Computed values

r2SCAN predicts that BaNbO6V in Pc (remark: without LO-TO splitting) has a top optical phonon of 893 cm-1.

r2SCAN gives LaOs3Si2 in P6/mmm a density of 12.57 g/cm³, an energy above competing phases of 196 meV/atom, a cohesive energy of 6.71 eV/atom and a states at Fermi level of 0.61 per eV per atom.

PBEsol, at 300 K with vibrations gives Ti5Si3C in P63/mcm a volume at 300 K with vibrations by PBEsol of 13.62 Å³ per atom.

r2SCAN gives TiTcH3 in P4/nmm a net moment of 0.00 μB/atom.

G0W0 with spin-orbit coupling predicts that Al2BaI6Te in P-1 has a computed band gap of 4.81 eV.

r2SCAN gives Cs2F6Ti in P-3m1 a static permittivity of 7.1.

r2SCAN predicts that Hf2N in P-3m1 has a net moment of 0.00 μB/atom.

r2SCAN gives Au4Ba3Li2 in I4/mmm a net moment of 0.00 μB/atom.

rev-vdW-DF2 gives Te4Th in I4/mmm an energy of formation of -0.72 eV/atom.

r²SCAN+rVV10, for the best-conducting or the mean polarisation gives S3ScTh in Cmcm an energy of the lowest plasmon for the best-conducting or the mean polarisation of 18.59 eV.

r2SCAN gives La2Sb3Te in P4mm an energy of formation of -1.16 eV/atom.

r²SCAN+rVV10 gives BMg2N3Zn in P63/mmc a volume of 12.0 Å³/atom.